When the Hf$_\text{Zr}$ defect in V$_{2}$Zr (I4$_{1}$/amd) (under +2.4% of biaxial strain in the (001) plane, 1 in 8) is calculated with DFT (r2SCAN), the substitution energy is -0.17 eV.
We ran MACE-MPA-0 (machine-learned potential) on the Se$_\text{Cl}$ defect in a sheet of ClNZr (1 in 8) and found that its substitution energy is 2.24 eV.
When the Sb$_\text{Si}$ defect in InO$_{7}$ScSi$_{2}$ (C2) (1 in 6) is calculated with DFT (PBEsol) (remark: doubtful), the substitution energy is 6.38 eV.
We ran DFT (r2SCAN) on Cl substituting for Te in rock-salt LaTe (Fm-3m) (1 in 16) and found that its substitution energy is 0.47 eV.